Simulation summary

| crystal | case | method | remark | result |
|---|---|---|---|---|
| amorphous SiO2 with 4.1 OH per nm² | reaction C4H11O2Si* + H2 → C4H12O2Si + H* at a full inhibitor layer of butyltrihydroxysilane (bound by Si(nBu)(OH)3 + H* → SiC4H11O2* + H2O; 2.8 per nm²), 1.45 nm² cell | r2SCAN+rVV10 | one patch of a glass that a learned potential made; the slab has a lower form | Bader charge of the reacting O atom at the transition state -1.54 e; Bader charge of the reacting Si atom at the transition state 3.14 e |
| a-Al₂O₃ with a surface OH coverage of 7.2 per nm² | reaction O-H* + MoO2Cl2 → O-MoO2Cl* + HCl at a full inhibitor layer of (dimethylamino)dimethyl(3,3,3-trifluoropropyl)silane (bound by SiMe2(C2H4CF3)(NMe2) + H* → SiC5H10F3* + C2H7N; 1.8 per nm²), less one molecule per cell,, 1.11 nm² surface unit cell | r2SCAN+rVV10 | one patch of a glass that a learned potential made; the slab has a lower form | Bader charge of the reacting O atom at the transition state -1.24 e; Bader charge of the reacting H atom at the transition state 0.50 e; Bader charge of the reacting Mo atom at the transition state 2.58 e; Bader charge of the reacting Cl atom at the transition state -0.55 e |
| a-HfO₂ with a surface OH coverage of 6.7 per nm² | reaction O-[C6H12BO2]* + HfCl4 → O-HfCl3* + [C6H12BO2]Cl at a full inhibitor layer of pinacolborane (bound by HBpin + H* → BC6H12O2* + H2; 3.3 per nm²), less one molecule per cell,, 1.19 nm² surface unit cell | r2SCAN+rVV10 | one patch of a glass that a learned potential made | Bader charge of the reacting O atom at the transition state -1.28 e; Bader charge of the reacting B atom at the transition state 2.32 e; Bader charge of the reacting Hf atom at the transition state 2.56 e; Bader charge of the reacting Cl atom at the transition state -0.71 e |